Calculated properties

Formula	Space group	Functional	Electron effective mass m* [m_e]
rhombohedral AlInMgO4	No. 160	DFT-PBEsol	0.30